Computed values

Compound & Space group & Method & Remark & Bulk modulus B0 [GPa] & measured \\
\hline
rhombohedral AuCuSn2 & R-3 & PBEsol & - & 92 & - \\
orthorhombic Ga2O2Sc5Y & Amm2 & PBEsol & - & 101 & - \\
cubic AgMgPtZr & F-43m & EAM (force field) & - & 146 & - \\
ZrIrGe & Pnma & PBEsol & - & 204 & - \\
hexagonal Al3Nb2Pd & P6_3/mmc & MACE-MPA-0 (machine-learned potential) & - & 160 & - \\
tetragonal As3Sc2Ti & I4/mmm & SevenNet-0 (machine-learned potential) & - & 90 & - \\
W3Mo3Al2 & Pmm2 & HSE06 & - & 262 & - \\
tetragonal ordered HgSe0.2Te0.8 & I-4 & PET-OMAD-S (machine-learned potential) & - & 41 & - \\
LuGe & P21/m & PET-OMat-S (machine-learned potential) & - & 83 & - \\
triclinic Ag13In2 & P-1 & PBEsol & - & 111 & - \\
tetragonal ordered W2.5Mo0.5Ni & P-4m2 & EAM (force field) & - & 258 & - \\
tetragonal HfSi3Ta4 & I4/mcm & PBEsol & - & 205 & - \\
monoclinic CSe3Tl2 & C2/c & PET-OMat-S (machine-learned potential) & doubtful: it relaxed to a cell whose proportions differ from the given one's by over 8% & 6 & - \\
rhombohedral Bi2Cs3K2Li & R-3m & HSE06 & - & 11 & - \\
BaPbSrCaTe4 & P2/m & MACE-MPA-0 (machine-learned potential) & - & 35 & - \\
monoclinic NTaV & Cm & MACE-MPA-0 (machine-learned potential) & - & 247 & - \\
orthorhombic CdMg2Se5Zn2 & Imm2 & MACE-MPA-0 (machine-learned potential) & - & 48 & - \\
monoclinic Nb2S10Sn3 & C2/m & PET-MAD-S 1.6+D3(BJ) (machine-learned potential) & - & 35 & - \\
tetragonal AgBHg2Se4 & I-4 & PET-OMat-S+D3(BJ) (machine-learned potential) & - & 59 & - \\
SiGeSb2Se6 & R3 & r2SCAN+D3(BJ) & - & 29 & - \\
hexagonal Ba2SiSnZn2 & P-6m2 & PBEsol & - & 44 & - \\
fluorite-type cobalt disilicide & - & PET-OMat-S (machine-learned potential) & - & 178 & CoSi2 (Fm-3m): bulk modulus 158 GPa (298 K, 660 Å film on Si(100), from fitted C11 and C12, Brillouin scattering) \\
orthorhombic Al2Mo2TaW3 & Pmm2 & PBEsol & - & 245 & - \\
monoclinic Cl2HgO2PbSn & Cm & r2SCAN & - & 28 & - \\